DFT results

Task: estimate the N12 result for RhCuAg4 (Pmmm).
Answer: net moment 0.07 μB/atom

Q: What does PBEsol give for CrSrF₆ (P312, #149)?
A: The net moment is 0.25 μB/atom.

Q: What does optB86b-vdW give for antiperovskite CuCo₃N?
A: The net moment is 0.78 μB/atom.

Task: estimate the optPBE-vdW result for WCr₃Sb₈ (P422, #89) (-3.6% (110) biaxial strain).
Answer: net moment 0.59 μB/atom